Simulation summary

monoclinic zirconia [P2<sub>1</sub>/c, monoclinic], Cl<sub>O</sub>–Ta<sub>Zr</sub> complex, charge +1, spin 1/2, on the O site with 3 Zr at a mean 2.09 Å, about C1 symmetry, nucleus: Ta with 6 O at 2.03 to 2.20 Å and 1 Cl at 2.37 Å, part of the defect and with the most spin by r2SCAN on HSE06 geometries (remark: transition-metal guests' couplings missed their lab check; the orbital term is left out, and may be large; the isotropic part lacks core polarization; in a test radical the isotropic part was over 25% off the all-electron value) => axial ¹⁸¹Ta hyperfine coupling b (A∥ = a + 2b) 39.3 MHz